1. substrate-free Hf0.5Zr0.5O2 film 8 cation layers thick, cut parallel to the (110) plane of the monoclinic P21/c crystal, Hf and Zr in alternate planes, with 3 × (O added as a peroxide) on each face per 38 Å² cell: r2SCAN+rVV10 (remark: not checked against measurements) eff. coordination no., cation layer 7 from the higher-vacuum-level side 7.5, eff. coordination no., cation layer 8 from the higher-vacuum-level side 6.4